{"compound": "hydroxyl-terminated α-Al2O3(0001) at a bridging OH coverage of 15.3 nm⁻²", "system": "C atom (in C4H10Al; bonded to 3 H and C; one of 2 alike) of the adsorbed product of the step O-H* + AlEt3 → O-AlEt2* + C2H6, at a coverage of 0.73/nm²", "method": "PBEsol ΔSCF on r²SCAN+rVV10 geometries", "remark": "its lab check passed, but had no case like this; the product may have lower forms", "C 1s XPS binding energy referred to the vacuum level of the surface before adsorption and calibrated to a single measured peak [eV]": 288.79}
{"compound": "non-crystalline HfO2 carrying 6.7 OH per nm² of surface", "system": "C atom (bonded to H and 3 F) of intact adsorbed CHF3, at a coverage of 0.84/nm²", "method": "r²SCAN ΔSCF on r²SCAN+rVV10 geometries", "remark": "its lab check passed, but had no case like this; one small patch, and a learned potential made the glass", "C 1s XPS binding energy referred to the vacuum level of the surface before adsorption and calibrated to a single measured peak [eV]": 297.33}
{"compound": "pristine Ru(0001)", "system": "C atom (in C9H9O3Ru; bonded to 2 H, C and Ru, and to Ru of the surface) of the adsorbed product of the step Ru(dmbd)(CO)3 → C9H9O3Ru* + H* (Ru(dmbd)(CO)3 dissociates at a C-H bond of one of the diene's methyls; dmbd = 2,3-dimethylbutadiene), at a coverage of 0.99/nm²", "method": "r²SCAN ΔSCF on r²SCAN+rVV10 geometries", "remark": "its lab check passed, but had no case like this; the product may have lower forms", "C 1s core-level binding energy relative to EF (calibrated against one experimental peak) [eV]": 284.09}
{"compound": "pristine Ir(111)", "system": "C atom (bonded to 2 H and C, and to Ir of the surface) of intact adsorbed AlEt3, at a coverage of 0.98/nm²", "method": "PBEsol ΔSCF on r²SCAN+rVV10 geometries", "remark": "its lab check passed, but had no case like this; partly dissociated, with a bond stretched by over 18%", "C 1s core-level binding energy relative to EF (calibrated against one experimental peak) [eV]": 284.03}
{"compound": "dried amorphous SiO2 surface with strained, exposed Si and a free OH density of 1.4 nm⁻²", "system": "C atom (in C7H6O; bonded to 3 C) of reacted benzaldehyde (inserted into a surface Si-O bond), at a coverage of 0.69/nm²", "method": "HSE06 ΔSCF on r²SCAN+rVV10 geometries", "remark": "its lab check passed, but had no case like this; one small patch, and a learned potential made the glass; the surface is metastable, as it has a lower form; other products may be lower", "C 1s XPS binding energy referred to the vacuum level of the surface before adsorption and calibrated to a single measured peak [eV]": 289.99}
{"compound": "non-crystalline InGaZnO4 carrying 6.9 OH per nm² of surface", "system": "C atom (bonded to 3 H and C; one of 2 alike) of intact adsorbed iPrOH, at a coverage of 0.86/nm²", "method": "PBEsol ΔSCF on r²SCAN+rVV10 geometries", "remark": "its lab check passed, but had no case like this; one small patch, and a learned potential made the glass; the surface is metastable, as it has a lower form", "C 1s XPS binding energy referred to the vacuum level of the surface before adsorption and calibrated to a single measured peak [eV]": 290.06}
{"compound": "Si(100)-p(2×2) (clean, buckled dimers)", "system": "C atom (in CO; bonded to O, and to Si of the surface) of reacted W(CO)6 (split into C5O5W (on Si) and CO (on Si)), at a coverage of 0.85/nm²", "method": "HSE06 ΔSCF on r²SCAN+rVV10 geometries", "remark": "its lab check passed, but had no case like this; other products may be lower; less sure, as electrons probably drifted into a level that the hole pulls down", "C 1s XPS binding energy referred to the vacuum level of the surface before adsorption and calibrated to a single measured peak [eV]": 292.32}
{"compound": "pristine β-Si3N4(0001)", "system": "C atom (bonded to 2 O and C, and to N of the surface) of intact adsorbed acetic acid, at a coverage of 0.67/nm²", "method": "PBEsol ΔSCF on r²SCAN+rVV10 geometries", "remark": "its lab check passed, but had no case like this; the surface is metastable, as it has a lower form; at best metastable, as a reacted form is lower", "C 1s XPS binding energy referred to the vacuum level of the surface before adsorption and calibrated to a single measured peak [eV]": 294.54}
{"compound": "pristine Mo(110)", "system": "C atom (in C10H9ClHf; bonded to 2 C and Hf, and to 2 Mo of the surface) of reacted HfCp2Cl2 (split into C10H9ClHf (on Mo), H (on Mo) and Cl (on Mo)), at a coverage of 0.89/nm²", "method": "r²SCAN ΔSCF on r²SCAN+rVV10 geometries", "remark": "its lab check passed, but had no case like this; other products may be lower", "C 1s core-level binding energy relative to EF (calibrated against one experimental peak) [eV]": 284.17}